DFT results

We ran HSE06 on Bi1 Mo1 N3 in Cmcm (-3% biaxial strain parallel to (001)) and found that its calculated min. direct gap is 1.806 eV, its E_strained − E_unstrained is 19.78 meV/atom and its average of the two in-plane principal stresses (tension taken as positive) is -8.139 GPa.